ScAl2F9 in P-3m1, (01-11) surface / r2SCAN / surface energy γ: 0.98 J/m2
FeSn2 in I4/mcm, (312) surface / r2SCAN / surface energy γ: 0.86 J/m2
ZnAl2O4 spinel, (100) surface / r2SCAN (remark: may be polar) / surface energy γ: 2.29 J/m2
Pb3SiTe4 in Pm-3m, (210) surface / r2SCAN+rVV10 (remark: perhaps lowered by a distortion) / surface energy γ: 0.32 J/m2
C7H2N2S2F3 in P-1, (111) surface / r2SCAN+rVV10 / surface energy γ: 0.11 J/m2
Ti2Sn3 in Cmce, (010) surface / r2SCAN / surface energy γ: 1.15 J/m2
Al2SbP in I-42d, (112) surface / r2SCAN+rVV10 / surface energy γ: 1.06 J/m2
AuBe in P213, (111) surface / r2SCAN / surface energy γ: 1.24 J/m2
WC-type ZrSe, (11-20) surface / r2SCAN / surface energy γ: 1.54 J/m2
EuAgF4 in I41/amd, (112) surface / r2SCAN / surface energy γ: 0.44 J/m2
Ti2NbTl in P4/mmm, (001) surface / r2SCAN / surface energy γ: 1.49 J/m2
Sr2CoN2 in I4/mmm, (001) surface / r2SCAN / surface energy γ: 0.70 J/m2
Ta6AlSb in Pm-3, (211) surface / r2SCAN / surface energy γ: 2.09 J/m2
Zn(OH)2 in P212121, (111) surface / r2SCAN+rVV10 / surface energy γ: 0.77 J/m2
trigonal Se in P3121, (11-20) surface / r2SCAN+rVV10 / surface energy γ: 0.21 J/m2; vs measured: Se (P3121): mean surface energy = 0.291 J/m² (sessile drop)
TiSb12O20 in I23, (310) surface / r2SCAN / surface energy γ: 0.33 J/m2